Computed values

At the DFT-PBEsol level, CoNi3Ge2Si2 [Pm] shows a shortest distance from Ge to its first shell of neighbours of 2.316 Å and a longest distance from Ge to its first shell of neighbours of 2.747 Å.

According to DFT-PBEsol, Si2GeO6 [C2] (remark: doubtful) has a shortest distance from Ge to its first shell of neighbours of 1.757 Å and a longest distance from Ge to its first shell of neighbours of 1.760 Å.

At the DFT-PBE level, GeSi11 [Cm] shows a shortest distance from Ge to its first shell of neighbours of 2.409 Å and a longest distance from Ge to its first shell of neighbours of 2.424 Å.

At the DFT-PBE level, SnSi3CGe3 [Cm] shows a shortest distance from Ge to its first shell of neighbours of 2.388 Å and a longest distance from Ge to its first shell of neighbours of 2.677 Å.